hybrid DFT (HSE06) gives Ca$_4$Co$_7$CuO$_{24}$Sr$_4$ [#8] a computed single-spin-channel band gap of 0.98 eV.

hybrid DFT (HSE06) gives GdNi7O12 [Im-3] a computed single-spin-channel band gap of 3.10 eV.